First-principles data

Tc2C [P-3m1, no. 164]
functional: r²SCAN+rVV10
volumetric mass density: 10.04 g/cm³
cohesive energy: 6.75 eV atom⁻¹
total DOS at the Fermi energy: 0.783 per eV per atom

NaGa2Al2 [P-3m1, no. 164]
functional: DFT (r2SCAN)
volumetric mass density: 3.18 g/cm³
decomposition energy (negative if stable): 232 meV per atom
cohesive energy: 2.73 eV atom⁻¹
total DOS at the Fermi energy: 0.35 per eV per atom

AuTe2I [Pmma]
functional: r²SCAN+rVV10
volumetric mass density: 7.05 g/cm³
decomposition energy (negative if stable): 56 meV per atom
cohesive energy: 2.64 eV atom⁻¹
total DOS at the Fermi energy: 0.13 per eV per atom

AgBi3O4Cl2 [Amm2]
functional: DFT (r2SCAN)
volumetric mass density: 7.84 g/cm³
decomposition energy (negative if stable): 7 meV per atom
cohesive energy: 3.58 eV atom⁻¹

LaPd3Si2 [P6/mmm]
functional: DFT (r2SCAN)
volumetric mass density: 8.02 g/cm³
decomposition energy (negative if stable): 147 meV per atom
cohesive energy: 5.02 eV atom⁻¹
total DOS at the Fermi energy: 0.87 per eV per atom

Rb2Ca2W3O12 [P2_13, no. 198]
functional: DFT (r2SCAN)
volumetric mass density: 4.28 g/cm³
decomposition energy (negative if stable): 47 meV per atom
cohesive energy: 5.99 eV atom⁻¹

Li2CoBeP2 [P-4m2, no. 115]
functional: DFT (r2SCAN)
volumetric mass density: 3.12 g/cm³
cohesive energy: 3.65 eV atom⁻¹
total DOS at the Fermi energy: 0.409 per eV per atom

CaPd2Al2 [I4/mmm, no. 139]
functional: DFT (r2SCAN)
volumetric mass density: 5.31 g/cm³
cohesive energy: 4.24 eV atom⁻¹
total DOS at the Fermi energy: 0.52 per eV per atom

LiCdSn4 [P4/mmm]
functional: DFT (r2SCAN)
volumetric mass density: 6.68 g/cm³
cohesive energy: 2.56 eV atom⁻¹
total DOS at the Fermi energy: 0.458 per eV per atom

MnFe6Rh [R-3m, no. 166]
functional: DFT (r2SCAN)
volumetric mass density: 8.14 g/cm³
cohesive energy: 4.61 eV atom⁻¹
total DOS at the Fermi energy: 0.439 per eV per atom

β-BiI
functional: r²SCAN+rVV10
volumetric mass density: 6.89 g/cm³
decomposition energy (negative if stable): 12 meV per atom
cohesive energy: 2.33 eV atom⁻¹

AsPS3 [C2]
functional: r²SCAN+D4
volumetric mass density: 2.81 g/cm³
decomposition energy (negative if stable): 50 meV per atom

BaCaAl2Si2 [P-6m2, no. 187]
functional: DFT (r2SCAN)
volumetric mass density: 3.22 g/cm³
decomposition energy (negative if stable): 0 meV per atom
cohesive energy: 3.90 eV atom⁻¹
total DOS at the Fermi energy: 0.35 per eV per atom

NaLiB2O4 [R3]
functional: DFT (r2SCAN)
volumetric mass density: 2.43 g/cm³
cohesive energy: 5.75 eV atom⁻¹

YThSbP [R3m, no. 160]
functional: DFT (r2SCAN)
volumetric mass density: 7.17 g/cm³
decomposition energy (negative if stable): 67 meV per atom
cohesive energy: 5.50 eV atom⁻¹
total DOS at the Fermi energy: 0.45 per eV per atom

elpasolite Cs2KScCl6
functional: r²SCAN+rVV10
volumetric mass density: 2.96 g/cm³
decomposition energy (negative if stable): -5 meV per atom
cohesive energy: 3.94 eV atom⁻¹

NaCaPt2P2 [P-3m1, no. 164]
functional: DFT (PBE)
volumetric mass density: 6.94 g/cm³
decomposition energy (negative if stable): 5 meV per atom
cohesive energy: 4.33 eV atom⁻¹
total DOS at the Fermi energy: 0.58 per eV per atom

Li3CoF5 [P3, no. 143]
functional: r²SCAN+U
volumetric mass density: 3.46 g/cm³
decomposition energy (negative if stable): 20 meV per atom

SbBr3 [R-3, no. 148]
functional: r²SCAN+rVV10
volumetric mass density: 4.26 g/cm³
decomposition energy (negative if stable): 13 meV per atom
cohesive energy: 2.46 eV atom⁻¹
experiment: SbBr3 (phase not stated): density 4.35 g/cm³ (298 K), cohesive energy 2.25 eV per atom (heats of formation)

TlPbSeCl [P4/nmm, no. 129]
functional: r²SCAN+rVV10
volumetric mass density: 7.20 g/cm³
cohesive energy: 3.28 eV atom⁻¹

Zn2(SO4)S [Cc]
functional: DFT (r2SCAN)
volumetric mass density: 3.61 g/cm³
cohesive energy: 3.89 eV atom⁻¹

BiAsO4 [Cmcm, no. 63]
functional: vdW-DF-cx
volumetric mass density: 6.62 g/cm³
decomposition energy (negative if stable): 30 meV per atom
experiment: BiAsO4 (phase not stated): density 7.14 g/cm³

GaMoO4 [C2/m, no. 12]
functional: r²SCAN+rVV10
volumetric mass density: 6.16 g/cm³
decomposition energy (negative if stable): -10 meV per atom
cohesive energy: 5.55 eV atom⁻¹

LiSrBr3 [Cmcm, no. 63]
functional: DFT (r2SCAN)
volumetric mass density: 4.12 g/cm³
decomposition energy (negative if stable): 7 meV per atom
cohesive energy: 3.62 eV atom⁻¹